First-principles data

| compound | symmetry | case | method | remark | magnetic moment [μ_B/atom] |
|---|---|---|---|---|---|
| Ni5Ir(10-10) surface | P-62m, no. 189 | film thickness 3.8 Å | r²SCAN | - | 0.86 |
| Zn5Mn2 | - | thin film exposing the (001) face, ~10 Å thick ({11-23} of the parent hexagonal lattice) | GGA-PBEsol | not the ground state | 0.88 |
| CoIrTi6(100) surface | I4/mmm, no. 139 | film thickness 6.4 Å | r²SCAN | doubtful | 0.32 |
| LaRuSbO6 | P312 | (11-20) surface, 10.5 Å film | GGA-PBEsol | - | 0.11 |
| AlNiRh2 | Fm-3m, no. 225 | - | r2SCAN+SOC | - | 0.51 |
| Cr7Mo6(10-11) surface | R-3m, no. 166 | film thickness 4.1 Å | GGA-PBEsol | doubtful | 0.34 |
| CoCr3 | - | thin film exposing the (001) face, t_film ≈ 8 Å, surface ∥ parent {110}_cubic, outermost Co → Ni | GGA-PBEsol | doubtful | 0.58 |
| CrAgBaTe3(001) surface | P2_1/m, no. 11 | film thickness 9.5 Å | HSE | - | 0.50 |
| Sc3Mn2IrGe3 | Amm2 | - | vdW-DF-cx | - | 0.64 |
| RhCr(110) surface | P4/mmm, no. 123 | film thickness 11.1 Å | r2SCAN+rVV10 | - | 1.62 |
| NiMnF6(11-20) surface | R-3, no. 148 | film thickness 7.4 Å | LDA+U | - | 0.66 |
| ZnVO3 | Cmcm | (010) surface, 20.3 Å film | r2SCAN+rVV10 | - | 0.20 |